Calculated properties

We ran LDA on AlN with 33.3% cation-site In doping in the layered-hexagonal (h-BN-type) phase, layers held planar (in-plane lattice fixed to that of wurtzite (0001) at -2% biaxial strain, one Al32In16N48 special quasirandom structure) (remark: not checked against measurements) and found that its energy above the wurtzite film is 651.1 meV per formula unit.
When the removal of one chlorine atom from an isolated BF2Cl molecule to leave BF2 is calculated with CCSD(T)//ωB97X-D3(BJ) (remark: not checked against measurements), the dissociation energy at 0 K is 5.21 eV.
We ran r2SCAN on an In atom (neighbours O at 2.02, 2.08, 2.09, 2.11 and 2.20 Å; nearest metal In at 3.08 Å; 5.28 Å from the defect) at an O vacancy (charge +1; the missing O was bonded to 2 In and 2 Ga; nearest metals Ga at 1.8 Å, In at 2.5 Å, Ga at 2.6 Å, In at 2.8 Å and Ga at 3.4 Å) in amorphous indium-gallium oxide (2:1 In:Ga) (remark: a learned potential made the glass; it may ionize in a larger cell; this form is never the stable one in HSE06) and found that its s-like net spin within the atom's PAW radius is 0.004 electrons, its spin-up minus spin-down p occupancy of the atom's PAW sphere is 0.004 electrons and its atomic d spin population ρ_d within the PAW radius is 0.001 electrons.
We ran one-shot HSE06 on r2SCAN+rVV10 orbitals and geometries on an unsupported 8-cation-layer HfO2 (011) slab cleaved from the monoclinic P21/c phase (H2O uptake: 2 per 37 Å² per face) (remark: not checked against measurements; sensitive to the arrangement of H; the k-mesh can miss a band edge) and found that its average ionization potential of the two surfaces is 7.54 eV, its mean electron affinity of the two faces is 1.65 eV and its calculated band gap (counting any surface states) is 5.9 eV.
We ran HSE06 on r2SCAN geometries on an O atom (neighbours Zn at 1.94 Å (which has 3 O), Zn at 1.94 Å (4 O), Zn at 2.01 Å (5 O), Zn at 2.18 Å (5 O); 2.71 Å from the defect) at an O vacancy holding two H (charge +1; as two H on metals; the missing O was bonded to 1 In and 3 Zn; nearest metals Zn at 1.9 Å, Zn at 2.1 Å, Zn at 2.2 Å, In at 2.4 Å and Zn at 3.0 Å) in amorphous indium-zinc oxide (1:3 In:Zn) (remark: a learned potential made the glass; the structure isn't a minimum in HSE06; this form is never the stable one in HSE06) and found that its Fermi contact coupling A_iso of ¹⁷O is -5.4 MHz, its oxygen-17 principal hyperfine parameter A of smallest magnitude is 9.0 MHz, its ¹⁷O hyperfine coupling A_yy (intermediate-magnitude principal value) is 9.2 MHz and its largest-magnitude principal value of the ¹⁷O hyperfine tensor is -34.4 MHz.
When a zinc–oxygen divacancy in IGZO (P2/m) (cations ordered, O site, first shell of 2 Ga + 2 Zn with mean distance 1.99 Å, m_tot = 0 μB at q = +2 and 1 μB at q = +1, metastable (not lowest-energy) state at q = +1) is calculated with DD-r2SCAN + one-dimensional multiphonon theory with HSE06 coupling (remark: one charge is never the lowest (negative U); from an extrapolated curve; other routes probably dominate; near or past the s-wave limit, so it only shows fast capture; such values missed their lab check badly, and real capture can be far faster), the direct MPE electron capture cross section at 300 K (initial charge +2) is 7.9e-13 cm².
When the gas-phase dissociative ionization e⁻ + GeH3(OiPr) → GeH3 + OiPr⁺ (rearranged) + 2 e⁻ is calculated with r2SCAN-D4//ωB97X-D3(BJ) (remark: not checked against measurements), the thermochemical onset at 0 K is 9.18 eV.
We ran r2SCAN on HSE06 geometries on a defect pair of a Zn monovacancy and a substitutional Ga impurity at the Zn site in B4 zinc oxide (charge +1, spin 1, about Cs symmetry, nucleus: Zn with 4 O at 1.94 to 2.00 Å, 2.0 Å from the atom with the most spin, mean of 2 alike, the higher in isotropic coupling's size of 2 such) and found that its zinc-67 nuclear quadrupole coupling constant (NQCC) is 13.8 MHz and its local spin population from Voronoi analysis is 0.014 electrons.
We ran r2SCAN ΔSCF on r2SCAN+rVV10 geometries on a surface O atom (bonded to H and Ga; accepting an H bond from O; 0.1 Å below the adsorbate-free surface's top heavy atom) beside the adsorbed product of the step O-H* + HfCl4 → O-HfCl3* + HCl on (0001) face of GaN with three quarters of its outermost gallium atoms bound to OH and the remainder to H2O (surface coverage 0.95 nm⁻²) (remark: its lab check passed, but had no case like this; the slab has an unscreened polarization field; the surface is metastable, as it has a lower form; the slab's own field lowers the top's lines by roughly 0.2 eV against the substrate's; the product may have lower forms) and found that its O 1s binding energy (referenced to the vacuum level of the adsorbate-free surface, calibrated to one measured line) is 536.08 eV.
We ran CCSD(T)//ωB97X-D3(BJ) on the gas-phase dissociative electron attachment e⁻ + AcOMe → CH3OCO + CH3⁻ (parent molecule: methyl acetate) (remark: not checked against measurements) and found that its thermochemical onset at 0 K is 3.96 eV.
When MoO2Cl2 adsorbed on a full inhibitor layer of aniline (bound by aniline + OH* → C6H6N* + H2O; 4.5 per nm²) on amorphous Al2O3 with 7.2 OH per nm² (1.11 nm² cell, gas at 10 Pa) is calculated with transition-state theory on rev-vdW-DF2//r2SCAN+rVV10 (remark: not checked against measurements; one patch of a glass that a learned potential made; the slab has a lower form; with estimated vibrations), the log10 θ_mol,eq (fractional, non-reactive) at 400 °C is -11.4.
We ran ωB97X-D3(BJ) on gaseous FeOBr⁺ (quintet, cation of: bromooxoiron) and found that its iron–oxygen distance is 1.559 Å, its iron–bromine distance is 2.161 Å and its θ(Br–Fe–O) is 107 degrees.
When a C atom (in C2H6In; bonded to 3 H and In; one of 2 alike) of reacted InMe3 (split into C2H6In (on As) and CH3 (on Ga)) on clean (110) surface of GaAs (surface coverage 0.74 nm⁻²) is calculated with PBEsol ΔSCF on r2SCAN+rVV10 geometries (remark: its lab check passed, but had no case like this; other products may be lower), the C 1s binding energy (referenced to the vacuum level of the adsorbate-free surface, calibrated to one measured line) is 288.61 eV.
We ran HSE06 on a substitutional Co impurity at the Ga site in β-gallium(III) oxide (C2/m) (charge -1, spin 3/2, on the Ga site with 6 O at a mean 2.00 Å, about Cs symmetry, nucleus: Ga with 6 O at 1.89 to 2.12 Å, 3.02 Å from the atom with the most spin, mean of 2 alike) (remark: the isotropic part lacks core polarization) and found that its Fermi contact term for ⁶⁹Ga is -5.03 MHz and its axial hyperfine coupling constant b of ⁶⁹Ga (with A∥ = a + 2b) is 0.58 MHz.
When one Ca atom on free-standing monolayer 1H-MoS2 with one Mo vacancy is calculated with rev-vdW-DF2 on r2SCAN+rVV10 geometries (remark: the same calculation in r2SCAN+rVV10 missed its lab check), the binding energy at the most stable site, relative to the free atom (positive = bound) is 6.04 eV, the transition-state energy for penetration relative to the free atom is -4.36 eV, the energy relative to an adatom on the pristine sheet at its deepest site is -4.69 eV and the energy change from an adatom on the pristine sheet to the transition state for crossing the sheet is -3.01 eV.
We ran ωB97M-V//r2SCAN+rVV10 on the reaction O-[C8H11O2Si]* + Ru(EtCp)2 → O-Ru(EtCp)* + [C8H11O2Si]EtCp (Ru(EtCp)2 = bis(ethylcyclopentadienyl)ruthenium) at a full inhibitor layer of trimethoxy(phenyl)silane (bound by SiPh(OMe)3 + H* → SiC8H11O2* + CH4O; 2.1 per nm²) on a-SiO2 (4.1 OH/nm²) (lateral cell area: 1.45 nm²) (remark: not checked against measurements; one patch of a glass that a learned potential made; the slab has a lower form) and found that its ΔE_r for forming the adsorbed products from the non-interacting reactants is 2.03 eV.